Calculations on an ordered monolayer of the alkene C20H40 (C-H* + R-CH=CH2 → C-CH2CH2R*, R = octadecyl) on diamond(111), with one H on each top C atom (4.56 molecules per nm², 1 per cell) with optB88-vdW on rev-vdW-DF2 geometries (remark: this kind of calculation missed its lab check; such changes were mostly too negative) yield a change in work function on coating (the step in the vacuum level, with no band bending) of -0.42 eV.